| Formula | Symmetry | Case | Theory | Remark | Result |
|---|---|---|---|---|---|
| Hf₅S₆Se₂Te₂ | No. 8 | under uniaxial strain of +1% in the [100] direction | PBE+D3(BJ) | - | longest distance from Hf to its first shell of neighbours 2.895 Å; mean transverse strain -0.357 % |
| HfZr₃O₈ | No. 1 | under uniaxial strain of -1.5% in the [001] direction | DFT-PBE | - | longest distance from Hf to its first shell of neighbours 2.245 Å; mean transverse strain 0.328 % |
| HfGeTe4 | Cmc21 | -0.75% biaxial strain in the (010) plane | PBE+D3(BJ) | - | longest distance from Hf to its first shell of neighbours 3.005 Å; strain normal to the (010) plane 0.693 % |
| hafnium titanate | No. 26 | (100)-plane biaxial strain: -1.5% | DFT (r2SCAN) | - | longest distance from Hf to its first shell of neighbours 2.118 Å; strain normal to the (100) plane 0.407 % |
| hafnia | No. 29 | (001)-plane biaxial strain: -1.2% | DFT-PBE | - | longest distance from Hf to its first shell of neighbours 2.238 Å; strain normal to the (001) plane 0.719 % |
| HZO | No. 7 | P = 7.5 GPa | DFT-PBEsol | doubtful | longest distance from Hf to its first shell of neighbours 2.182 Å |
| HfTiSi₄ | No. 38 | under uniaxial strain of -0.5% in the [001] direction | DFT-PBE | - | longest distance from Hf to its first shell of neighbours 3.004 Å; mean transverse strain 0.103 % |
| HfNb₄N₅ | No. 71 | P = 15 GPa | DFT-PBEsol | - | longest distance from Hf to its first shell of neighbours 2.154 Å; change in volume -4.209 % |
| HfSn₂SiO₈ | No. 47 | - | DFT (r2SCAN) | - | longest distance from Hf to its first shell of neighbours 2.029 Å |
| Hf₃ZrN₄ | No. 12 | under uniaxial strain of -1% in the [001] direction | DFT-PBEsol | - | longest distance from Hf to its first shell of neighbours 2.251 Å; mean transverse strain 0.286 % |
| HfSnO₄ | No. 65 | (001)-plane biaxial strain: -1% | DFT-PBEsol | - | longest distance from Hf to its first shell of neighbours 2.077 Å; strain normal to the (001) plane 0.691 % |
| HfTi2VO8 | Cm | -3% biaxial strain in the (001) plane | DFT-PBE | - | longest distance from Hf to its first shell of neighbours 2.501 Å; strain normal to the (001) plane 2.965 % |
| HfZr2NbO8 | Pmm2 | +2% biaxial strain in the (001) plane | DFT-PBEsol | - | longest distance from Hf to its first shell of neighbours 2.083 Å; strain normal to the (001) plane -0.826 % |
| HfTiSi₂ | No. 26 | (001)-plane biaxial strain: +3% | DFT (LDA) | - | longest distance from Hf to its first shell of neighbours 2.903 Å; strain normal to the (001) plane -2.460 % |
| Hf₂Zr₃VN₆ | No. 5 | under uniaxial strain of +3% in the [010] direction | DFT (r2SCAN) | doubtful | longest distance from Hf to its first shell of neighbours 2.260 Å |
| HfCo₅NiGe₆ | No. 35 | - | DFT (r2SCAN) | doubtful: the run may have ended in a false, metastable or unconverged electronic or spin state | longest distance from Hf to its first shell of neighbours 3.204 Å |